* Ti3SeTe5 [No. 156], under +4.5% shear between [1-100] and [11-20]: LAK calculated band gap 0.00 eV
* Nb2O5 [No. 2], external pressure of 12 GPa: r2SCAN+rVV10 calculated band gap 2.66 eV; vs measured: Nb2O5 (orthorhombic, Pbam) at ambient pressure: band gap = 3.5 eV
* Co5In2Ni [R3m]: HISS calculated band gap 0.00 eV
* Sr2Ag4Si3 [No. 119]: r²SCAN calculated band gap 0.00 eV